Formula; Case; Functional; Remark; Result
amorphous In-Ga-Zn oxide (In:Ga:Zn = 3:1:2); "O atom (bonded to 2 In and 1 Ga; 3.17 Å from the defect) at an O vacancy (charge 0; the missing O was bonded to 4 In; nearest metals In at 1.7 Å, In at 2.1 Å, In at 2.2 Å, In at 2.4 Å and Ga at 3.4 Å)"; r²SCAN; "not checked against measurements; a learned potential made the glass; includes a lasting rearrangement of the glass; with the core hole its sign may differ"; "initial-state ΔBE(O 1s) vs. the O mean in the defect-free film -0.54 eV; ΔEB(O 1s, initial state) with respect to the same site in the defect-free cell -0.19 eV"
low-density non-crystalline InGaZnO₄ (mass density 5.24 g/cm³); "O atom (bonded to 2 In and 2 Zn; 3.67 Å from the defect) (the higher in coupling of 2 such) at interstitial H (charge +1; as a hydroxyl; nearest metals Zn at 2.5 Å, Zn at 2.5 Å, In at 2.8 Å, In at 2.8 Å and Ga at 2.9 Å)"; r²SCAN; "such values missed their lab check; a learned potential made the glass; includes a lasting rearrangement of the glass"; "electric quadrupole coupling constant C_Q of the O-17 nucleus 2.70 MHz; quadrupole asymmetry parameter η 0.51"
(0001) face of beta-Si₃N₄ bearing 6.0 NH₂ and 6.0 NH species per square nanometre; "C atom (in C4H8O; bonded to H, O and C, and to N of the surface) of reacted butanal (turned into C4H10NO (with NH2 from the slab, on Si)), 0.67 nm⁻² coverage"; PBEsol ΔSCF on r2SCAN+rVV10 geometries; "not checked against measurements; other products may be lower"; core-level C 1s binding-energy shift (relative to C bonded to H, O and C in gaseous butanal) -2.17 eV
isolated Te⁰–I⁰ atom pair; lowest electronic state found, relative to the separated-atom limit; scalar-relativistic MP2; not checked against measurements; "interatomic potential at 1.4 Å 67.22 eV; interatomic potential at 1.5 Å 46.04 eV; interatomic potential at 1.6 Å 31.08 eV; interatomic potential at 1.8 Å 12.96 eV; interatomic potential at 2 Å 4.069 eV; interatomic potential at 2.2 Å -0.021 eV"
NaCl-type yttrium bismuthide; after r2SCAN structural relaxation; LAK + Boltzmann transport with a constant relaxation time; "the same calculation in r2SCAN missed its lab check on Hall coefficients for a constant mean free path; without dispersion, so weakly bound layers or chains may lie too far apart; the mean Hall coefficient's sign depends on the scattering that is assumed"; initial slope dρ_H/dB of the ordinary Hall resistivity at 295 K (negative if electron-like) 11.8 ×10⁻¹⁰ m³/C
Hf₀.₅Zr₀.₅O₂ in the polar orthorhombic Pca2_1 structure doped with Sn at 6.25% of cation sites and containing uncompensated O vacancies at 3.12% of O sites; zero stress, single Hf₁₅Zr₁₅Sn₂O₆₂ SQS, single domain, axis 1 ∥ long axis, axis 3 ∥ P (fluorite reference); DFT-LDA; not checked against measurements; "piezoelectric modulus d33 -2.5 pm/V; piezoelectric modulus d31 -1.7 pm/V; piezoelectric modulus d32 -3.3 pm/V; piezoelectric modulus d15 -2.5 pm/V; piezoelectric modulus d24 8.3 pm/V; film piezoelectric modulus d33,f under substrate clamping, along c -4.13 pm/V"
monoclinic (P21/c) Hf0.5Zr0.5O2 with Sc on 6.25% of the cation sites and compensating vacancies on 1.56% of the O sites; clamped to the polar phase's (001) plane at -1% biaxial strain, in its own lowest orientation, one quasi-random Hf15Zr15Sc2O63 cell; r2SCAN+rVV10; not checked against measurements; "εr^S (static, mean) 17.7; clamped static out-of-plane κ for the long axis along the film normal and the 2-fold axis in the film plane 15.3; tr(ε∞)/3 4.72; smallest principal static relative permittivity, strain-clamped 15.0; middle eigenvalue of the static dielectric tensor at fixed strain 18.8; greatest principal value of the static relative permittivity tensor at zero strain change 19.3"
dissociative ionization of gaseous ZnCl₂(AsH₃) into ZnCl(AsH₃) + Cl⁺ + 2 e⁻ by electron impact; -; r2SCAN-D4//ωB97X-D3(BJ); not checked against measurements; thermochemical threshold at 0 K 17.49 eV